Simulation summary

VRe3P4 (Pmm2)
functional: PBE
mean density of states in a window of roughly ±0.2 eV centred on E_F: 0.407 states/eV per atom

PtCdGa4Bi4 (C222), under an applied pressure of 4.5 GPa
functional: PBEsol
V/N: 23.1 Å³ per atom

MoSnS4 (Cmmm)
functional: r2SCAN
mean density of states in a window of roughly ±0.2 eV centred on E_F: 0.485 states/eV per atom

Cs2FCl (R-3m)
functional: PBEsol
Hill-averaged shear modulus G_H: 7.94 GPa
isotropic Young's modulus in the Voigt–Reuss–Hill (VRH) scheme: 20.90 GPa
stiffness matrix element C11: 26.79 GPa
stiffness matrix element C12: 13.37 GPa
stiffness matrix element C13: 15.38 GPa

In3GaAl2Sb6 (P-4m2), -2% (001) biaxial strain
functional: PBEsol
lowest ω_opt(Γ) (< 0 if imaginary): 30.19 cm⁻¹

SrScSn2Si2 (Amm2), -1% (001) biaxial strain
functional: PBE
mean density of states in a window of roughly ±0.2 eV centred on E_F: 0.443 states/eV per atom

Sn2GeSi (P-4m2)
functional: r2SCAN
unit cell dimension a: 4.296 angstrom
cell length c: 6.052 angstrom
D_calc: 5.026 g cm⁻³
average nearest-neighbour interatomic distance: 2.620 angstrom
minimum first-shell distance around Si: 2.613 angstrom
distance from silicon to the furthest atom in its first coordination sphere: 2.613 angstrom

GeSi5N8 (I-4), under uniaxial strain of +0.75% in the [110] direction
functional: LDA
remark: doubtful
directionally averaged hole effective mass (harmonic mean): 1.270 m_e